Simulation summary

Formula, Space group, Case, Functional, Remark, Formation energy E_f [eV]
NaBaTa2O6, Cmmm, "neutral V_Ta, 30-atom cell, from the pure elements", r2SCAN+D3(BJ), doubtful: it includes the strain energy of another functional's geometry, 9.54